First-principles data

Crystal  Case  Method  Remark  Segregation energy at the most stable site, relative to an interstitial site in bulk Si (negative = favorable segregation) [eV]
interstitial H at the Σ3 (112)[1-10] symmetric tilt grain boundary in diamond-cubic Si  charge state +1, single solute atom in a 1.45 nm² boundary cell  r2SCAN meta-GGA  not checked against measurements; no finite-size charge correction  -0.46